## SrSnO3/BaZr0.5Ge0.5O3 on GdScO3(001)
a dielectric-dependent hybrid+SOC results
remark: this method failed a lab check: barrier for electrons
Ec(BaZr0.5Ge0.5O3) - Ec(SrSnO3): 1.987 eV

## Zn contact on SiGe (110)
r²SCAN with HSE06 band edges results
n-type Schottky barrier height: 0.70 eV
p-type Schottky barrier height: 0.33 eV

## Fe (100) on a CaGeN2 (001) substrate
r²SCAN+rVV10 results
minimum atom–atom distance between film and substrate: 1.96 Å
interface dipole potential step ΔV: 1.02 eV

## HfSi contact on Si (110), with interfacial Se
r²SCAN results
interface energy per unit area: 1.27 J/m²

## amorphous BeN0.26O0.61 on top of ML WSe2
r²SCAN results
remark: a learned potential made the glass; this method failed its lab check
gate insulator density ρ_ins: 2.335 g cm⁻³
optical permittivity of the dielectric: 3.076

## P4/mcc TaTe4(100) on I-4 BPO4(100)
r²SCAN+rVV10 results
minimum atom–atom distance between film and substrate: 2.94 Å
interface dipole potential step ΔV: 0.38 eV

## Pm-3n W(111) on Fd-3m Ge(111)
r²SCAN+rVV10 results
minimum atom–atom distance between film and substrate: 2.54 Å
interface dipole potential step ΔV: -0.50 eV

## amorphous Al0.5Ti0.5O1.07N0.46 on top of GaN
dielectric-dependent PBE0 results
remark: a learned potential made the glass
calculated Eg of the dielectric: 4.099 eV

## MgGeAs2 (110) on a CdSiAs2 (110) substrate, lattice match 2
r²SCAN+rVV10 results
interfacial separation energy per unit area: 0.98 J/m²
d_min across the interface: 2.35 Å
interfacial dipole shift: -0.02 eV

## HfSe3 (001) on a La2GeI2 (0001) substrate
r²SCAN+rVV10 results
work of separation (WoS): 0.24 J/m²
minimum atom–atom distance between film and substrate: 3.91 Å
interface dipole potential step ΔV: 0.02 eV

## Bi3Fe gate electrode on amorphous HfO2
r²SCAN results
remark: a learned potential made the glass
separated-electrode WF: 4.054 eV
unrelaxed work of adhesion: 0.191 J/m²

## PtGe contact on β-Ga2O3 (001)
r²SCAN results
interface energy per unit area: 1.23 J/m²

## interface of Ga0.8125Al0.1875N with AlN, strained to GaN (0001)
HSE06+SOC results
remark: this method failed a lab check: barrier for holes
Ev(Al0.1875Ga0.8125N) - Ev(AlN): 0.355 eV

## Ni3Cd gate electrode on amorphous HfO2
r²SCAN results
remark: a learned potential made the glass; this method failed a lab check: effective work function on HfO₂
metal gate effective work function: 3.963 eV

## amorphous Al0.8Ca0.2O1.4 on top of ML WSe2
r²SCAN with hybrid band edges results
remark: a learned potential made the glass; this method failed its lab check
conduction band offset (Al0.8Ca0.2O1.4 minus WSe2): 1.99 eV
valence band offset (barrier for holes from WSe2 into Al0.8Ca0.2O1.4): 3.234 eV

## SiO2 (101) (P4_12_12) on a ML SnS2 substrate, which rearranged
r²SCAN+rVV10 results
remark: an idealized interface; this method failed its lab check
inverse interface capacitance 1/Ci (ions relaxed): -0.7 m²/F
relaxed-ion EOT penalty: -0.3 Å

## CoB (001)/MgF2 (110) Schottky contact
r²SCAN+rVV10 with HSE06 band edges results
remark: this method failed a lab check: a barrier's change between two metals on one substrate
n-type Schottky barrier height: 3.17 eV
p-type Schottky barrier height: 6.47 eV

## Fm-3m HfO2(110) on R-3c RhF3(10-14)
r²SCAN+rVV10 with HSE06 band edges results
Ev(HfO2) - Ev(RhF3): -0.01 eV
Ec(HfO2) - Ec(RhF3): 2.22 eV

## Ni (001) on top of Mo2N (001)
r²SCAN+rVV10 results
vertical distance across the interface: 2.02 Å

## Ni(001) on In2O3(11−20) (corundum structure)
r²SCAN+rVV10 results
vertical distance across the interface: 1.29 Å

## TiAlN2 (001) [rock salt (100)] on a Zn2SnO4 (010) [spinel (110)] substrate
r²SCAN+rVV10 results
remark: this method failed a lab check: work of separation
work of separation (WoS): 3.67 J/m²

## interface of ZnO with Zn0.75Mg0.25O, strained to ZnO (10−10)
HSE06+SOC results
Ec(Mg0.25Zn0.75O) - Ec(ZnO): 0.312 eV
calculated energy gap of ZnO: 2.471 eV
calculated energy gap of Zn0.75Mg0.25O: 3.019 eV

## Ti3Sb contact on 3C-SiC (110)
r²SCAN with HSE06 band edges results
remark: this method failed its lab check
n-type Schottky barrier height: 0.01 eV
p-type Schottky barrier height: 2.21 eV

## TaB2 (10-11)/Na2O (110) Schottky contact
r²SCAN+rVV10 with HSE06 band edges results
remark: this method failed a lab check: a barrier's change between two metals on one substrate
n-type Schottky barrier height: 0.31 eV
p-type Schottky barrier height: 3.28 eV